DFT results

We ran r2SCAN+rVV10 on the reaction Si-H + HBr → Si-Br + H2 of one molecule with one Si-H bond in silicon-rich a-SiN:H ([H] = 13 at.%, cell composition Si52N56H16) (at one 1.48 Å bond picked as typical, with the attacked Si bonded to 1 H and 3 N, and the leaving H to 1 Si, in the product) (remark: the glass is a bond-switching model; the molecule splits at another bond first) and found that its QTAIM charge of the attacked Si center is 3.00 e and its q_Bader(Br of the molecule) is -0.70 e.